DFT results

Q: What does PBEsol give for In3P2Sb (I-4m2)?
A: The Hill-averaged shear modulus G_H is 26.09 GPa, the VRH-averaged elastic modulus E is 67.84 GPa, the stiffness matrix element C11 is 96.87 GPa, the stiffness matrix element C12 is 28.92 GPa, the stiffness matrix element C13 is 44.47 GPa and the stiffness matrix element C33 is 79.27 GPa.

Task: estimate the MACE-MPA-0+D3(BJ) (machine-learned potential) result for Al substituting for Si (Al_{Si}) in ZrSiC₂ (R3m, no. 160) (1 in 7).
Answer: substitution energy 0.14 eV

Task: estimate the r²SCAN result for Ti₂LaKO₆(100) surface (I4̄2m, no. 121) (5.5 Å film).
Answer: surface energy per unit area 0.91 J m⁻²

Q: What does LDA+U give for a neutral vacancy on the Cl sublattice (v_{Cl}) in VOCl (vanadium(III) oxychloride) (Pmmn, no. 59) (under +1.5% of biaxial strain in the (001) plane, 24-atom cell)?
A: The net spin magnetisation per cell is 17 Bohr magnetons and the max. atomic spin moment m_s is 2.202 Bohr magnetons.

Task: estimate the r²SCAN result for FeMnV₂ (P4/mmm, no. 123) (remark: doubtful).
Answer: magnetization M 0.24 μB per atom

Task: estimate the rSCAN result for ordered Mg₀.₅Zn₀.₅O(010) surface (Cmmm, no. 65) (15.4 Å film).
Answer: workfunction 5.22 eV

Task: estimate the PBE0@PBE result for ordered Hf₀.₅Zr₀.₅O₂(010) surface (P2₁/m, no. 11) (7.1 Å film).
Answer: theoretical lowest direct band-gap energy E_dir 6.363 eV

Q: What does rVV10 give for a 2D sheet of ordered Sc₂Se₀.₅Te₂.₅ (Cm, no. 8) (1 layer)?
A: The CBM depth below vacuum is 4.94 eV.

Q: What does PBE give for a neutral vacancy on the N sublattice (V_{N}) (next to 3 Ge and 1 Sn) in ordered Sn₀.₅Ge₂Si₀.₅N₄ (C2/m, no. 12) (28-atom cell)?
A: The theoretical maximum bandgap in the neighbourhood of the Fermi energy is 0.437 eV and the theoretical electronic gap between occupied and empty levels is 0.000 eV.

Task: estimate the rev-vdW-DF2 result for a 2D sheet of Pb₃SnO₄ (I4mm, no. 107) (1 layer) (remark: doubtful).
Answer: E_vac − E_VBM 4.46 eV

Task: estimate the PBEsol result for InLiCs₂Cl₆ (Fm3̄m, no. 225).
Answer: theoretical maximum bandgap in the neighbourhood of the Fermi energy 2.869 eV and theoretical electronic gap between occupied and empty levels 2.869 eV

Q: What does PBE give for a sheet of Sn4SeS7 (remark: doubtful: it includes the strain energy of another functional's geometry)?
A: The mixing energy relative to isostructural SnS₂ and SnSe₂ sheets is 2.682 meV/atom.